HBr on GaN(0001) carrying F at a 3:4 ratio to the top Ga atoms, coverage 0.95 per nm², reacted: split into Br (on Ga) and H (on F), 1 Br-H bond opened
functional: r2SCAN+rVV10
remark: the slab has an unscreened polarization field
net Bader charge on the adsorbate's original atoms: 0.27 e
vacuum level shift on adsorption: -0.37 eV